hexagonal Cu6GeWS8 (P63mc) by r²SCAN → density 4.91 g cm⁻³, E_hull (compound itself excluded from the hull) -17 meV atom⁻¹, cohesive energy 4.16 eV/atom; vs measured: density = 4.892 g/cm³ (catamarcaite, hexagonal, calculated from X-ray cell)
Sr4TmO(BO3)3 (Cm) by HSE (remark: 4f levels left out) → calculated minimum vertical gap between the valence and conduction bands 5.90 eV
NiWO4 (P2/c), (010) surface, on: cation, u: Ni 0 by r2SCAN+U with 0 eV on Ni → ΔE_ads(CO) at a metal/metalloid cation site -0.68 eV, ΔE_ads(H2O) at a metal/metalloid cation site -0.99 eV, ΔΔE_ads(CO − H2O) at a metal/metalloid ion site 0.31 eV
tetragonal Hf2NbIn (P4/mmm) by r²SCAN → rigidity modulus 49 GPa, modulus of elasticity 129 GPa
tetragonal Ra4SrAu2O8 (I4/mmm) by HSE → calculated minimum vertical gap between the valence and conduction bands 2.47 eV, calculated band-gap energy (incl. SOC) 2.47 eV
tetragonal YIn2Pb (P4/mmm) by r²SCAN → mean E_vac for a set of vacancies 0.59 eV
cubic Fe2TiAl (Fm-3m) by r²SCAN → density 6.26 g cm⁻³, E_hull (compound itself excluded from the hull) 40 meV atom⁻¹, N(EF) 0.57 per eV per atom
CdZn3O4 (Pmn21) by the study of doping limits (r2SCAN, against HSE06's band edges) → p-type pinning level E_pin − E_VBM 0.15 eV, n-type doping limit below the conduction band minimum -1.73 eV
GeSi3O8 (P3221) by r²SCAN → bulk modulus B0 42 GPa
orthorhombic Y12Cu5Sb (Immm) by r²SCAN → rigidity modulus 24 GPa, modulus of elasticity 64 GPa
triclinic Sc16In15GaS48 (P1) by HSE06+D3 → calculated band-gap energy (incl. SOC) 2.60 eV, density 3.78 g cm⁻³, E_hull (compound itself excluded from the hull) 49 meV atom⁻¹
tetragonal Na4SnSe4 (P-421c) by r²SCAN → heat of formation -1.1 eV/atom
Ca7CuPt24O48 (Cmmm) by r²SCAN → average volume per atom 12 Å3/atom
Zr2Ti3Ge5O15 (Pmm2) by HSE → calculated minimum vertical gap between the valence and conduction bands 2.49 eV, calculated band-gap energy (incl. SOC) 1.97 eV
Ba3PbTe4 (Pmmm), (101) surface by r2SCAN+rVV10 → surface formation energy 0.5 J/m²
Bi4GeS7 (P-3m1) by r2SCAN+rVV10 → heat of formation -0.4 eV/atom
defect chalcopyrite ZnGa2S4 (I-4) by the study of doping limits (r2SCAN+rVV10, against HSE06's band edges) → n-type doping limit below the conduction band minimum 0.82 eV, p-type pinning level E_pin − E_VBM 1.10 eV
monoclinic MgTi5N6 (C2/m), chlorine dissolved at low concentration by r²SCAN → N-site substitutional solution enthalpy of Cl 1.11 eV, E_sol(Cl_N) at the solubility limit 4.35 eV, Cl_N defect relaxation volume ΔV_rel 12.2 Å³
monoclinic MgTeO4 (P21/c) by HSEsol → calculated minimum vertical gap between the valence and conduction bands 3.55 eV, calculated band-gap energy (incl. SOC) 3.56 eV, density 5.50 g cm⁻³, E_hull (compound itself excluded from the hull) -51 meV atom⁻¹
orthorhombic Ca2NbO4Br (Pbcm) by r²SCAN → density 3.90 g cm⁻³, E_hull (compound itself excluded from the hull) 50 meV atom⁻¹, cohesive energy 5.92 eV/atom
V5GeSi2 (Fmmm), (011) surface by r²SCAN → work function 3.7 eV
tetragonal UIr2Ge2 (P4/nmm), no spin by r²SCAN → density 14.61 g cm⁻³, cohesive energy 5.99 eV/atom, N(EF) 0.849 per eV per atom
Hf4N5 (I4/m), (001) surface by r²SCAN (remark: on (001), next to Hf and N) → H2 dissociation barrier relative to the adsorbed molecule at the r2SCAN level 0.48 eV, r2SCAN H2(g) dissociative chemisorption barrier 0.36 eV, r2SCAN dissociative adsorption energy of H2 (adjacent fragments) -0.13 eV, DFT-r2SCAN transition-state energy for bond cleavage in H2 0.36 eV
β-HgS (F-43m) by HSEsol → net magnetization 0.0 μ_B/atom